Calculated properties

rev-vdW-DF2 with HSE06 band edges run on wurtzite CdS, Ni_Cd, using elemental reference phases for the atomic chemical potentials (remark: not checked against measurements) finished: E_form (E_F at midgap) = 1.50 eV, most stable charge state with the Fermi level at midgap = 0.00 e